DFT results

alpha-Al₂O₃ in #167, vacancy-germanium pair (v_O–Ge_Al), 0 charge state, S = 1/2, symmetry close to C1 by DD-PBE0 on HSE06 geometries → spin population summed over all Al atoms 0.35 electrons, spin population summed over all Ge atoms 0.26 electrons, spin population summed over all O atoms 0.39 electrons